## orthorhombic ScWB₃(151) slab in No. 63
r2SCAN meta-GGA results
surface energy: 2.92 J/m2